{"compound": "TiIr5", "space_group": "Cmmm", "method": "r²SCAN", "unscreened plasma energy of the conduction electrons [eV]": 5.65, "smallest principal value of unscreened ħω_p [eV]": 4.16, "localised surface plasmon Q factor (−ε1/ε2) for 633 nm light": 0.11, "solar absorptance of an opaque sample [%]": 30, "light transmittance τv of a 10 nm layer [%]": 10, "energy width ΔE of the hyperbolic window [eV]": 0.00}
{"compound": "Sc2MgN", "space_group": "Cmcm", "method": "r²SCAN", "unscreened plasma energy of the conduction electrons [eV]": 3.04, "smallest principal value of unscreened ħω_p [eV]": 1.52, "lowest volume plasmon energy Ep [eV]": 12.55, "localised surface plasmon Q factor (−ε1/ε2) for 633 nm light": 0.18, "solar absorptance of an opaque sample [%]": 47, "light transmittance τv of a 10 nm layer [%]": 36}
{"compound": "Hf2Ta2Ir", "space_group": "I4/mmm", "method": "r²SCAN", "unscreened plasma energy of the conduction electrons [eV]": 4.87, "smallest principal value of unscreened ħω_p [eV]": 3.13, "lowest volume plasmon energy Ep [eV]": 20.48, "localised surface plasmon Q factor (−ε1/ε2) for 633 nm light": 0.01, "solar absorptance of an opaque sample [%]": 38, "light transmittance τv of a 10 nm layer [%]": 24}
{"compound": "Y2Cu7Zn3", "space_group": "P2/m", "method": "r²SCAN", "unscreened plasma energy of the conduction electrons [eV]": 5.67, "smallest principal value of unscreened ħω_p [eV]": 4.92, "lowest volume plasmon energy Ep [eV]": 12.85, "localised surface plasmon Q factor (−ε1/ε2) for 633 nm light": 1.7, "solar absorptance of an opaque sample [%]": 26, "light transmittance τv of a 10 nm layer [%]": 47}